{"compound": "BaMgF4", "space_group": "Cmc21", "method": "vdW-DF2", "E_f [eV/atom]": -4.07}
{"compound": "antifluorite K2O", "space_group": "Fm-3m", "method": "PBEsol", "E_f [eV/atom]": -1.07, "measured": "formation enthalpy = -363 kJ/mol, or -1.25 eV/atom (cubic)"}